Simulation summary

r2SCAN+rVV10 run on α-cristobalite SiO2(101) with 4.9 single silanols per nm², reaction O-H* + BCl3 → O-BCl2* + HCl (first ligand exchange), 1.63 nm² cell (remark: this method missed its lab check on barriers; a lower path may exist; other bonds change too) finished: surface reaction barrier from the adsorbed reactant, E_act = 0.35 eV, ΔE‡_overall, largest rise from any state to a subsequent one, desorption step included = 0.45 eV